First-principles data

compound	space group	case	functional	result
Sr4AuZn3	Pmm2	Pd substituting for Au, 1 in 4	r²SCAN	density of states N(E) averaged over approximately EF ± 0.4 eV 0.724 states/eV per atom
Sc2HfNiCu2Al3	Amm2	(010) surface, 12.0 Å film	r2SCAN+rVV10	surface energy 2.07 J m-2
cubic Y2PdGa	Fm-3m	(110)-oriented surface, 9.9 Å thick layer	r²SCAN	surface energy 1.01 J m-2
tetragonal TiCuSn4	P4/mcc	(101)-oriented surface, 4.2 Å thick layer	PBEsol	density of states N(E) averaged over approximately EF ± 0.2 eV 0.706 states/eV per atom
tetragonal Cd2OTe	I-42d	(110)-oriented surface, 8.2 Å thick layer	r2SCAN+rVV10	surface energy 0.59 J m-2
tetragonal Cr8Co	I4/mmm	-	r²SCAN	density of states N(E) averaged over approximately EF ± 0.4 eV 0.800 states/eV per atom; near-EF spin polarization 12.61 %; maximum site-projected spin moment 1.700 Bohr magnetons
monoclinic Sn2S3Se	C2/m	2D slab, 1-layer	LDA	ionization potential 6.35 eV
cubic YbCu4Cd	F-43m	neutral Cu_Cd defect, supercell of 24 atoms	r²SCAN	mean outward NN displacement Δr around the defect -0.029 Å; maximum atomic displacement in the host lattice 0.066 Å